First-principles data

formula & symmetry & case & method & remark & result \\
\hline
Si$_2$H$_6$ adsorbed on Ru(0001) precovered with 1 ML H in fcc hollows & - & coverage 0.99 per nm², intact & r2SCAN+rVV10 & some Bader basins are ill defined & net Bader charge on the adsorbate -0.01 e \\
the aqueous half-reaction [WO2(OH)(H2O)3]⁺ + H⁺ + e⁻ ⇌ [WO(OH)2(H2O)3]⁺ & - & - & ωB97M-V/SMD//B3LYP-D4 with 12 explicit outer waters & the method's mean absolute error on like measurements is 0.19 V & standard reduction potential vs SHE -0.30 V \\
CHCC/W(110) adsorption system & - & - & rev-vdW-DF2 & - & shortest bond from adsorbate C to surface W 2.04 Å; longest C-C bond length within the adsorbate 1.48 Å; C-H bond length within the adsorbate 1.10 Å \\
gaseous Rh(OAc)2 & - & name: bis(acetato)rhodium & r2SCAN-D4//ωB97X-D3(BJ) & not checked against measurements & vertical ionization energy 8.32 eV; vertical electron affinity 1.44 eV; adiabatic electron affinity 1.49 eV; anion vertical detachment energy 1.64 eV \\
diamond cubic elemental silicon & - & germanium interstitial, charge +1, spin 1/2, about C3v symmetry, nucleus: Si with 4 Si at 2.34 to 2.49 Å and 1 Ge at 2.46 Å, 2.46 Å from the atom with the most spin, mean of 3 alike & PBEsol on HSE06 geometries & this charge is never the stable one; probably depends on the cell's size; the isotropic part lacks core polarization & isotropic ²⁹Si hyperfine coupling a -25.8 MHz; axial ²⁹Si hyperfine coupling b (A∥ = a + 2b) -1.86 MHz \\
bromine adatom at the silicon-terminated (112) face of tetragonal WSi$_2$ & - & - & detailed balance with unit sticking on rev-vdW-DF2 & this method missed its lab check on binding energies & log10 of the desorption rate constant in s⁻¹ (200 °C) -20.7; log10 of the desorption rate constant in s⁻¹ (300 °C) -14.7; log10 of the desorption rate constant in s⁻¹ (400 °C) -10.4 \\
perovskite LaLuO3 & - & (001) film at -2% biaxial strain, space group P21/m, pseudocubic axes a ≤ b & LDA & the same calculation in r2SCAN+rVV10 missed its lab check; r2SCAN+rVV10 missed a lab check of how strain shifts anatase's soft mode & soft-mode frequency along a 138 cm-1; soft-mode frequency along b 72 cm-1; soft-mode frequency along c 78 cm-1; soft-mode share of the ionic permittivity along a 0.18; soft-mode share of the ionic permittivity along b 0.21; soft-mode share of the ionic permittivity along c 0.16 \\
a-In–Ga–Zn–O with cation ratio In:Ga:Zn = 1:4:1 & - & H atom (neighbours Ga at 1.87 Å (which has 4 O); nearest O at 2.55 and 2.75 Å; H at 0.908 Å) at an O vacancy holding two H (charge +1; as H2; the missing O was bonded to 1 In and 2 Ga; nearest metals Ga at 2.1 Å, In at 2.5 Å, Ga at 2.6 Å, Ga at 2.9 Å and Ga at 3.4 Å) & r²SCAN & a learned potential made the glass; this form is never the stable one in HSE06 & net s spin on the atom (in its PAW sphere) 0.067 electrons \\
HfO2 & Pca21 & Ru migration by the interstitial mechanism, path: the lowest for long-range travel along one line, charge +1 & r²SCAN & a rival form or path lies close; the supercell may bias an open shell's anisotropy; a loosely converged saddle; not checked against measurements & lowest principal value of the saddle's elastic dipole less the ground state's orientation average (positive if it expands the crystal) -9.2 eV; middle principal value of the saddle's elastic dipole less the ground state's orientation average (positive if it expands the crystal) 0.5 eV; highest principal value of the saddle's elastic dipole less the ground state's orientation average (positive if it expands the crystal) 14.8 eV \\
gas-phase reaction AlH(CH3)Cl → AlHCl + CH3 & - & - & r2SCAN+rVV10//PBE0-D3(BJ) & not checked against measurements & reaction enthalpy at 298 K 320.5 kJ/mol \\
gas-phase reaction Co(C2Me2)(CO)2(NO) → Co(CO)2(NO) + butyne & - & C2Me2: 2-butyne, butyne: 2-butyne & a collision-limit estimate on PBE0-D3(BJ) & not checked against measurements; the functionals disagree widely & log10 of an upper bound on the high-pressure rate constant in s⁻¹ (200 °C) 8.5; log10 of an upper bound on the high-pressure rate constant in s⁻¹ (300 °C) 10.2; log10 of an upper bound on the high-pressure rate constant in s⁻¹ (400 °C) 11.4 \\
supported Ru_5 cluster on the θ-TaN(0001) surface with a complete NH layer in the next N positions & - & lowest flat-lying form & GGA-PBEsol & an idealized termination & shortest Ru-Ru distance within the cluster 2.21 Å; shortest distance to a surface N atom 2.03 Å; net Bader charge on the cluster 1.23 e; net Hirshfeld spin moment on the cluster 3.3 μB; adhesion energy against the free cluster frozen in this shape (positive if bound) 4.62 eV \\
tantalum(V) bromide & Pnma, #62 & - & rev-vdW-DF2 & not checked against measurements & harmonic free energy of formation at 200 °C (from solid Ta and Br2 gas at 1 bar) -0.856 eV/atom; harmonic free energy of formation at 300 °C (from solid Ta and Br2 gas at 1 bar) -0.793 eV/atom; harmonic free energy of formation at 400 °C (from solid Ta and Br2 gas at 1 bar) -0.731 eV/atom \\
polar o-Hf$_{0.5}$Zr$_{0.5}$O$_2$ with 6.25% of the cations replaced by Al and 1.56% of the O sites left vacant as compensation & - & stress-free, one quasi-random Hf15Zr15Al2O63 cell, lowest unconstrained path found for polarization reversal in 32 formula units & r2SCAN+rVV10 & - & volume per cation site (at the transition state) 33.36 Å³; calculated band gap (at the transition state) 4.06 eV \\
gaseous 1,1-dimethylhydrazine (Me2NNH2) & - & N atom (bonded to 2 H and N), isolated molecule & r2SCAN+rVV10 & - & shortest bond length N-H 1.01 Å; longest bond length N-H 1.03 Å; bond length N-N 1.43 Å \\
am-InGaZnO$_4$ & - & Ga atom (bonded to 5 O; 3.43 Å from the defect) at interstitial H (charge -1; as H on metal; nearest metals Zn at 1.7 Å, In at 1.8 Å, Ga at 2.9 Å, Zn at 3.0 Å and In at 3.2 Å) & r²SCAN & such values missed their lab check; a learned potential made the glass; usually not the lowest form at this charge; includes a lasting rearrangement of the glass & quadrupole coupling C_Q of ⁷¹Ga 22.9 MHz; field-gradient asymmetry η 0.61 \\
gallium monoarsenide & F$\bar{4}$3m, #216 & in shear on (110) along [001], other stresses relaxed & HSE06 on r2SCAN geometries & on a coarse k-mesh that may miss the band edges & band gap (at r2SCAN's highest stress) 0.00 eV \\
elemental iron & Im$\bar{3}$m, #229 & in tension along [100], other stresses relaxed & GGA-PBEsol & - & volume change (at 1% tensile strain) 0.3 %; volume change (at 2.5% tensile strain) 0.7 %; volume change (at 5% tensile strain) 1.5 %; volume change (at 7.5% tensile strain) 2.3 %; volume change (at 10% tensile strain) 2.9 %; volume change (at 12.5% tensile strain) 3.5 % \\
filled Re3B-type V$_3$PN & - & (101) top surface, current in that plane and perpendicular to [10-1], single crystal with fully diffuse surfaces & r2SCAN + a Boltzmann size-effect model & not checked against measurements; its bulk resistivity comes from a calculation that missed its lab check; the mean free path is too short for Boltzmann transport to be reliable & thin-film resistivity at 295 K (5 nm thick) 116 μΩ cm; thin-film resistivity at 295 K (10 nm thick) 104 μΩ cm; thin-film resistivity at 295 K (20 nm thick) 98.9 μΩ cm \\
Sc + Te system (two neutral atoms in free space) & - & lowest electronic state found, relative to the separate atoms & scalar-relativistic Hartree-Fock & not checked against measurements & interaction energy (2 Å apart) 2.739 eV; interaction energy (2.2 Å apart) -0.020 eV \\
an isolated pair of neutral C and Au atoms & - & lowest electronic state found, classical scattering by the repulsive part of the potential, by centre-of-mass energy & scalar-relativistic CCSD(T) & not checked against measurements & momentum-transfer cross section (at 100 eV) 2.70 Å²; momentum-transfer cross section (at 300 eV) 1.65 Å²; momentum-transfer cross section (at 1000 eV) 0.842 Å²; momentum-transfer cross section (at 3000 eV) 0.392 Å² \\
scandium-doped GaN, rocksalt phase, doping level 58.3% of cation sites & - & stress-free, one quasi-random Sc28Ga20N48 cell & HSE06 on r2SCAN+rVV10 geometries & the same calculation in r2SCAN+rVV10 missed its lab check & energy relative to the wurtzite phase 82.9 meV per formula unit \\
the aqueous cleavage of the Si-N bond of Si(NH2)3-NHSiF3 (a cluster model of silicon nitride) by HF & - & 3 further explicit waters, etchant at 1 mol/L, associative path & r2SCAN-D4/SMD//B3LYP-D4 & this method missed its lab check; in ωB97M-V/SMD it lies below a neighboring minimum, so is no barrier from that side & Gibbs energy of the second transition state relative to the separated reactants (2 H transfers, 25 °C) -33.9 kJ/mol \\
wurtzite ZnO with La on 8.33% of the cation sites and compensating vacancies on 4.17% of the cation sites & - & stress-free, one quasi-random Zn42La4O48 cell & r2SCAN+rVV10 & not checked against measurements & longitudinal sound speed along c at open circuit 6.04 km/s \\